Simulation summary

Formula  Space group  System  Theory  Remark  Result
MgK2GeTe4  I-42m  -  vdW-DF2  without LO-TO splitting  top optical phonon 239 cm⁻¹
Ag2KPSe4  I-42m  -  r2SCAN+D4  -  volume 25.6 Å³ per atom
Mg4SnGeO8  P3m1  -  r2SCAN+D3(BJ)-ATM  -  static permittivity 10.1
Bi3HfHgLa  P21/m  -  HSE06  -  energy of formation -0.50 eV per atom
VMo2TiSi4  Pmm2  -  PBEsol  -  bulk modulus 188 GPa
SnGe2  C2/m  -  HSE06  -  volume 26.7 Å³ per atom
antifluorite Rb2Te  Fm-3m  -  r2SCAN  -  lowest optical phonon at the zone centre (negative if imaginary) 70.98 cm⁻¹; mean lattice thermal conductivity at 300 K 1.886 W/(m K); mean lattice thermal conductivity at 300 K with a single isotope of each element 1.899 W/(m K)
Ga3In2P3Te2Se  Pmm2  -  PBEsol  -  volume 25.2 Å³ per atom
SnSi6C  P3m1  under 10 GPa  r2SCAN  -  lowest optical phonon at the zone centre (negative if imaginary) 40.41 cm⁻¹
Hf3Nb3Pd2  Immm  -  SCAN+rVV10  doubtful: it includes the strain energy of another functional's geometry  energy of mixing from Nb3Pd and Hf3Pd in the Cmmm structure 40.08 meV/atom
ordered Ge0.5Si2Sn0.5C2  I-4  -  PET-OMat-S+D3(BJ) (machine-learned potential)  -  energy of formation 0.12 eV per atom
CuInSiS4  I-4  +1% biaxial strain in the (001) plane  PBEsol  -  lowest optical phonon at the zone centre (negative if imaginary) 83.28 cm⁻¹; mean electronic relative permittivity 7.247; long-wavelength refractive index (mean over directions) 2.692
Ru4CrMn3  Im-3m  -  PBEsol  -  volume 12.8 Å³ per atom
GaMn  Cmcm  +2.4% shear, axes [100] and [010]  PBEsol  -  lowest optical phonon at the zone centre (negative if imaginary) 71.04 cm⁻¹
Pt2Mo-type VNi2  Immm  +3% uniaxial strain along [001], other dimensions held  MEAM (force field)  doubtful: it relaxed to a cell whose proportions differ from the given one's by over 8%; without LO-TO splitting  top optical phonon 353 cm⁻¹
Ni2Y2Te  P-6m2  -2% biaxial strain parallel to (0001)  HSEsol+SOC  -  calculated band gap 0.00 eV
2H-TaS2  P63/mmc  -  r2SCAN-L  -  density of states within about 0.2 eV of the Fermi level 0.801 states/eV per atom
wolframite-type NiMoO4  P2/c  -2.4% uniaxial strain along [100]  HSE06  not the ground state  lowest optical phonon at the zone centre (negative if imaginary) 102.5 cm⁻¹
Sn  P-62m  -  HISS  -  density of states within about 0.2 eV of the Fermi level 0.503 states/eV per atom
MoZrS4  Pmmn  -  r2SCAN+D3(BJ)  -  lowest optical phonon at the zone centre (negative if imaginary) 25.41 cm⁻¹
MgSc4Zr  P4/mmm  -  rMS-RPBEl  -  density of states within about 0.2 eV of the Fermi level 1.440 states/eV per atom
VSb2  I4/mcm  -  r2SCAN+D3(BJ)  -  calculated band gap 0.00 eV
Sr2Ca2SbBiO  I4mm  uniaxial strain ∥ [001]: +1%  HSE06  -  calculated smallest direct gap 1.535 eV
Ag3CuAl4  P4/mmm  on the lattice of Ru3CuAl4  HSE06  -  calculated band gap 0.00 eV